First-principles data

NaAlS2 [P41212] by r2SCAN → calculated density 2.13 g/cm³, cohesion energy 4.04 eV/atom
orthorhombic Rh3Zn5 [Cmmm] by r2SCAN+rVV10 → calculated density 9.98 g/cm³, formation energy ΔE_cp relative to the most competing phases 3 meV/atom, cohesion energy 3.67 eV/atom, Fermi-level density of states 0.23 per eV per atom
tetragonal NaMnO2 [I41/amd] by r2SCAN+U+rVV10 → formation energy -2.02 eV/atom
rhombohedral Y2FeScO6 [R3] by r2SCAN+U → magnetic moment per atom 0.00 μB/atom